Task: estimate the r2SCAN+rVV10 result for iridium (111)/Hf-terminated strontium hafnate (010).
Answer: spacing 2.15 Å

Task: estimate the r2SCAN with HSE06 band edges result for C49-TiSi2 on Si(110), with segregated Pd (remark: this method failed its lab check).
Answer: electron barrier 0.54 eV and hole barrier 0.58 eV

Task: estimate the r2SCAN+rVV10 with HSE06 band edges result for the trigonal tellurium (10-10)/2H delafossite silver aluminate (10-10) interface.
Answer: valence offset (film less substrate) 1.60 eV and conduction offset (film less substrate) -0.87 eV

Task: estimate the r2SCAN+rVV10 result for the α-Ga (100)/cubic xenon (111) interface.
Answer: shortest distance across 4.17 Å and interface dipole 0.21 eV

Task: estimate the r²SCAN result for a Pt2Te3/zinc oxide (000-1) stack.
Answer: interface energy 1.22 J/m²

Task: estimate the r2SCAN with HSE06 band edges result for an Au3Cu/silicon (110) stack (remark: this method failed its lab check).
Answer: electron barrier 0.64 eV and hole barrier 0.47 eV

Task: estimate the r²SCAN result for gallium nitride with an a-Ge0.9La0.1O1.42N0.35 overlayer (remark: a learned potential made the glass).
Answer: insulator density 4.255 g/cm³ and insulator's optical permittivity 3.203

Task: estimate the dielectric-dependent PBE0 result for amorphous Y0.6Si0.4O1.7 on SiGe (remark: a learned potential made the glass; this method failed its lab check).
Answer: calculated insulator gap 6.907 eV

Task: estimate the r2SCAN+rVV10 with HSE06 band edges result for orthorhombic perovskite yttrium scandate (100) with a titanium disilicide (021) [Cmcm] overlayer (remark: this method failed a lab check: a barrier's change between two metals on one substrate).
Answer: electron barrier 2.25 eV and hole barrier 4.05 eV

Task: estimate the dielectric-dependent PBE0 result for 4H-SiC with an a-Al0.6Ga0.4O1.29N0.14 overlayer (remark: a learned potential made the glass).
Answer: calculated insulator gap 5.564 eV

Task: estimate the r2SCAN with HSE06 band edges result for a lutetium/boron phosphide (001) stack (remark: this method failed a lab check: a barrier's change between two contacts on one III–V crystal; this method failed a lab check: a barrier's change between two nitrides or other such compounds on Si or Ge).
Answer: electron barrier 0.65 eV and hole barrier 1.30 eV

Q: What does r2SCAN with HSE06's opening give for amorphous SiO2/largely crystalline HfO2 with an oxide layer of 50% Be and 50% P (remark: a learned potential made the glass)?
A: The calculated slab gap is 4.836 eV.

Q: What does r2SCAN+rVV10 give for Cu(111) on LaGaO3(120) (orthorhombic perovskite structure)?
A: The spacing is 1.61 Å.

Q: What does dielectric-dependent PBE0 give for 4H-SiC with an a-Lu2O3 overlayer (remark: a learned potential made the glass)?
A: The calculated insulator gap is 5.494 eV.

Task: estimate the r2SCAN+rVV10 result for potassium (110)/barium oxide (001).
Answer: spacing 2.91 Å

Task: estimate the r2SCAN+rVV10 with HSE06 band edges result for P21/c LaTaO4(100) on Cmce P(010).
Answer: valence offset (film less substrate) -2.62 eV and conduction offset (film less substrate) 1.98 eV

Task: estimate the r2SCAN+rVV10 result for silver (111)/diplatinum silicide (112).
Answer: work of separation 2.36 J/m², work of adhesion (at most twice the metal's surface energy) 2.36 J/m², contact angle 25 degrees and spacing 2.35 Å

Task: estimate the a dielectric-dependent hybrid + spin-orbit coupling result for the calcium hafnate/La0.5Y0.5Al0.25Lu0.75O3 heterojunction, coherently strained to (001)-oriented La0.5Y0.5Al0.25Lu0.75O3 (remark: this method failed a lab check: barrier for electrons).
Answer: electron barrier from the first layer into the second 0.625 eV

Task: estimate the r2SCAN+rVV10 result for the face-centered cubic gold (100)/monoclinic gallium oxide (100) interface (remark: this method failed a lab check: work of separation).
Answer: work of separation 0.69 J/m²

Q: What does r²SCAN give for a HfIr3/gallium nitride (0001) stack?
A: The interface energy is 1.13 J/m².

Task: estimate the r2SCAN+rVV10 with HSE06 band edges result for hexagonal potassium arsenide (0001) with a hexagonal niobium disilicide (0001) overlayer (remark: this method failed a lab check: a barrier's change between two metals on one substrate).
Answer: electron barrier -0.24 eV and hole barrier 0.97 eV

Q: What does r2SCAN+rVV10 give for the cubic YNiBi (110)/cubic thorium dioxide (110) interface?
A: The work of separation is 1.00 J/m², the shortest distance across is 2.23 Å and the interface dipole is 2.15 eV.

Task: estimate the r2SCAN with HSE06 band edges result for a Mo3Be/a-SiO2 stack (remark: a learned potential made the glass; doubtful).
Answer: hole barrier 5.142 eV

Q: What does r²SCAN give for a crystalline MoVN2/a-ZrO2 stack (remark: a learned potential made the glass; this method failed its lab check)?
A: The effective work function is 3.693 eV.